First-principles data

Within MACE-MPA-0+D3(BJ) (machine-learned potential), CaVZnF6 in P312 is found to have a K0 of 81 GPa.

Within SevenNet-0 (machine-learned potential), Ba₂ScAsS₆ in Fm3̄m, No. 225 is found to have a K0 of 60 GPa.

Within HSE, Mn₃Pb in P4mm, No. 99 is found to have a K0 of 57 GPa.

V₆Mo₃Al₂Zn in Immm, No. 71 was studied in MACE-MPA-0 (machine-learned potential), where its K0 equals 182 GPa.